{"formula": "SiC", "sg": "F-43m", "case": "interstitial He at the antiphase boundary on (110), after sliding sideways from the ideal structure, charge 0", "xc": "r2SCAN meta-GGA", "remark": "not checked against measurements", "segregation energy (on the lowest site in the fault, negative if bound) [eV]": -0.324}
{"formula": "chlorinated monoclinic HfO₂(1̄11) surface at a Cl coverage of 9.2 nm⁻²", "case": "reaction Hf(PEt3)* + 4 Cl* → Hf vacancy + HfCl4(PEt3)(g) at a top Hf atom (originally bonded to 4 O and 3 Cl), surface unit cell of 1.31 nm²", "xc": "rev-vdW-DF2//r²SCAN+rVV10", "remark": "not checked against measurements; a state may be metastable; includes the strain of a crowded layer; may include a rearrangement of the surface", "desorption energy of the etch product [eV]": 1.51}
{"formula": "Nb dopant on the Ga sublattice at the (213̄0)-plane 180° domain wall in wurtzite GaN", "case": "IDB* domain wall, kink-to-kink distance 2½ cells, step carried by the kinks already present, charge state q = +2, planar defect density of 1 per 87 Å² of wall", "xc": "r²SCAN+rVV10", "shortest bond of Nb (at its best place at the wall) [Å]": 1.93, "Bader charge of Nb (at its best place at the wall) [e]": 2.40, "shortest bond of Nb (in its preferred domain) [Å]": 1.95, "Bader charge of Nb (in its preferred domain) [e]": 2.39}
{"formula": "the reaction Si(CH3)(OCH(CH2N(CH3)2)(CH3))* → dmap* + SiCH3* on Ni(111)", "case": "dmap: 1-dimethylamino-2-propoxide", "xc": "harmonic transition-state theory on optB88-vdW//rev-vdW-DF2", "remark": "the same calculation in rev-vdW-DF2 missed its lab check on barriers", "log10 of the forward rate constant in s⁻¹ (200 °C)": 3.4, "log10 of the forward rate constant in s⁻¹ (300 °C)": 5.1, "log10 of the forward rate constant in s⁻¹ (400 °C)": 6.3, "log10 of the backward rate constant in s⁻¹ (300 °C, per site at unit coverages)": 5.9}
{"formula": "ligand-exchange pathway from AlF₃ + Si₂H₆ to AlHF₂ + SiH₃SiH₂F in the gas phase", "xc": "ωB97X-D3(BJ)", "reaction entropy at 298 K and 1 bar [J/(mol K)]": 23.7, "zero-point contribution to the reaction enthalpy [kJ/mol]": -1.4}
{"formula": "non-crystalline Ga-Zn oxide of metal composition Ga:Zn = 5:1", "case": "Ga atom (bonded to 4 O; 3.76 Å from the defect) at interstitial H (charge +1; as a hydroxyl; nearest metals Ga at 2.4 Å, Zn at 2.4 Å, Ga at 2.6 Å, Ga at 3.1 Å and Ga at 3.2 Å)", "xc": "HSE06 on r²SCAN geometries", "remark": "such values missed their lab check; a learned potential made the glass", "quadrupole coupling C_Q of ⁷¹Ga [MHz]": 23.4}
{"formula": "gas-phase dissociation ZnEt(NH2) → ZnEt + NH2", "xc": "CCSD(T)//ωB97X-D3(BJ)", "remark": "not checked against measurements", "bond dissociation energy at 0 K [eV]": 3.69}
{"formula": "Re", "sg": "P6₃/mmc, no. 194", "case": "Ag_Re at the (0001) I2 stacking fault", "xc": "RPBE on r²SCAN geometries", "remark": "not checked against measurements", "segregation energy (on the site nearest the fault plane, negative if bound) [eV]": 0.086, "segregation energy (on the lowest site near the fault, negative if bound) [eV]": 0.024}
{"formula": "amorphous InGaZnO₄", "case": "O atom (bonded to 1 In, 1 Ga and 2 Zn; 3.25 Å from the defect) at an O vacancy (charge +2; the missing O was bonded to 1 In and 2 Zn; nearest metals In at 2.2 Å, Zn at 2.4 Å, Zn at 2.5 Å, Ga at 2.7 Å and Ga at 2.8 Å)", "xc": "r2SCAN meta-GGA", "remark": "not checked against measurements; a learned potential made the glass; without the cell's charged background, about 0.2 eV higher per unit of positive charge; with the core hole its sign may differ", "initial-state O 1s binding-energy shift (relative to its element's mean in the defect-free film) [eV]": 0.91, "initial-state O 1s binding-energy shift (relative to the same atom without the defect) [eV]": 0.37}
{"formula": "bare RuAl(110)", "case": "C atom (bonded to 3 C and Ru) of intact adsorbed Ru(EtCp)2, coverage 1.00 per nm²", "xc": "r²SCAN ΔSCF on r²SCAN+rVV10 geometries", "remark": "not checked against measurements; partly dissociated, with a bond stretched by over 18%; at best metastable, as a reacted form is lower", "core-level C 1s binding-energy shift (relative to C bonded to 3 C and Ru in gaseous Ru(EtCp)2, after adding the adsorbate-free surface's work function) [eV]": -0.56, "initial-state part of the C 1s shift (relative to C bonded to 3 C and Ru in gaseous Ru(EtCp)2, after adding the adsorbate-free surface's work function) [eV]": 1.88, "final-state (screening) part of the C 1s shift (relative to C bonded to 3 C and Ru in gaseous Ru(EtCp)2, after adding the adsorbate-free surface's work function) [eV]": -2.44}
{"formula": "amorphous 3:1:2 indium-gallium-zinc oxide", "case": "H atom (of a hydroxyl; nearest O at 0.977 and 2.04 Å; its O has In at 2.14 Å (which has 6 O), In at 2.31 Å (6 O), In at 2.46 Å (6 O)) at interstitial H (charge +1; as a hydroxyl; nearest metals In at 2.6 Å, In at 2.7 Å, In at 2.8 Å, Ga at 2.8 Å and In at 2.9 Å)", "xc": "LAK on r²SCAN geometries", "remark": "such values missed their lab check, which had only other elements; a learned potential made the glass", "quadrupole coupling C_Q of ²H [MHz]": 0.260, "field-gradient asymmetry η": 0.02}
{"formula": "TiN", "sg": "Fm3̄m, no. 225", "case": "shear plane (001), shear direction [100], remaining stresses zero", "xc": "r2SCAN meta-GGA", "strain normal to the plane (at 21% shear strain) [%]": 2.3, "strain normal to the plane (at 24.5% shear strain) [%]": 3.6, "strain normal to the plane (at 28% shear strain) [%]": 5.6, "strain normal to the plane (at 31.5% shear strain) [%]": 8.5, "strain normal to the plane (at 35% shear strain) [%]": 12.5}
{"formula": "bare Mo(110)", "case": "ordered monolayer of the thiol C10H5F17S (R-SH → RS* + ½ H2, R = 1H,1H,2H,2H-perfluorodecyl)", "xc": "r²SCAN+rVV10 on rev-vdW-DF2 geometries", "remark": "this kind of calculation missed its lab check", "packing density with the lowest energy per molecule (out of 2.38, 2.86 and 3.58) [molecules/nm²]": 2.86}
{"formula": "AlTi", "sg": "P4/mmm, no. 123", "case": "O in an interstitial position (Oᵢ), O at its preferred site, with 1 Al and 4 Ti in its coordination shell", "xc": "r2SCAN meta-GGA", "remark": "run without spin, though r2SCAN would give the crystal moments", "vibrational energy ħω of O in the fixed host (lowest of three modes) [meV]": 56, "vibrational energy ħω of O in the fixed host (middle of three modes) [meV]": 56, "vibrational energy ħω of O in the fixed host (highest of three modes) [meV]": 57}
{"formula": "GaCu₂Ba", "sg": "R3̄m, no. 166", "case": "r2SCAN-optimized geometry", "xc": "HSE06 hybrid DFT", "product ρλ of resistivity and mean free path (constant mean free path, along a) [×10⁻¹⁶ Ω m²]": 10.7, "product ρλ of resistivity and mean free path (constant mean free path, along c) [×10⁻¹⁶ Ω m²]": 48.1, "product ρλ of resistivity and mean free path (constant mean free path, from the conductivity's mean over directions) [×10⁻¹⁶ Ω m²]": 14.4}
{"formula": "Ce-doped t-ZrO₂ (P42/nmc, 6.25% Ce on cation sites)", "case": "-2% biaxial strain relative to the polar phase's (111) plane, lowest-energy orientation for this phase, one Zr₃₀Ce₂O₆₄ SQS cell", "xc": "r²SCAN+rVV10", "remark": "this method missed its lab check", "energy relative to the polar Pca21 film [meV per formula unit]": -0.9}
{"formula": "Σ27 (115)[1-10] symmetric tilt grain boundary in CsCl-type IrAl", "xc": "r2SCAN meta-GGA", "remark": "not checked against measurements", "grain boundary energy [J/m²]": 1.451, "excess volume per area [Å]": 0.46}
{"formula": "gaseous RuBr4⁻", "case": "quartet, anion of: ruthenium tetrabromide", "xc": "B2GP-PLYP-D3(BJ)//ωB97X-D3(BJ)", "remark": "a ground state's spin is unsure", "electronic energy of the sextet relative to the quartet [eV]": 0.01, "electronic energy of the doublet relative to the quartet [eV]": 0.24}
{"formula": "vacancy-compensated Ba-doped Pca2₁ Hf₀.₅Zr₀.₅O₂, Ba on 6.25% of cation sites and vacancies on 3.12% of O sites", "case": "(001) film with εxx = εyy = -2% in the film plane, one quasirandom Hf₁₅Zr₁₅Ba₂O₆₂ supercell, monodomain, index 1 for the long axis, index 3 for the polarization direction relative to fluorite", "xc": "r2SCAN meta-GGA", "remark": "not checked against measurements", "piezoelectric constant e31 [C/m²]": -0.98, "piezoelectric constant e32 [C/m²]": -1.95, "piezoelectric constant e15 [C/m²]": -0.13, "piezoelectric constant e24 [C/m²]": 0.61}
{"formula": "rutile-structured TiO₂", "case": "(101) film clamped to the lattice of SnO2, space group Pc, the ideal rutile cell's axes", "xc": "DFT-LDA", "remark": "not checked against measurements; undoped rutile TiO2 comes out much too soft", "mean polar displacement of Ti along a [Å]": 0.123, "mean polar displacement of Ti along b [Å]": 0.000, "mean polar displacement of Ti along c [Å]": 0.101}
{"formula": "single Re atom on defective monolayer h-BN (free-standing, 4-atom vacancy: one B and its three first neighbours)", "xc": "rev-vdW-DF2 on r²SCAN+rVV10 geometries", "remark": "the same calculation in r2SCAN+rVV10 missed its lab check; a second code binds it more weakly", "binding energy (at its deepest site, against the free atom, positive if bound) [eV]": 3.52}
{"formula": "gas-phase dissociative ionization e⁻ + SiH3CH2SiH2Me → SiH2Me + CH2SiH3⁺ (rearranged) + 2 e⁻", "case": "parent molecule: 1,3-disilabutane", "xc": "PBE0-D3(BJ)//ωB97X-D3(BJ)", "remark": "not checked against measurements", "thermochemical threshold energy at 0 K [eV]": 10.64}
{"formula": "the gas-phase dissociative ionization e⁻ + GaCl2(NHtBu) → GaCl(NHtBu) + Cl⁺ + 2 e⁻", "xc": "PBE0-D3(BJ)//ωB97X-D3(BJ)", "remark": "not checked against measurements", "thermochemical threshold energy at 0 K [eV]": 17.24}
{"formula": "phenol adsorbed on bare anatase TiO2(101)", "case": "non-dissociative adsorption, θ = 0.86 nm⁻²", "xc": "HSE06-D3//r²SCAN+rVV10", "adsorption energy (negative if bound) [eV]": -1.23}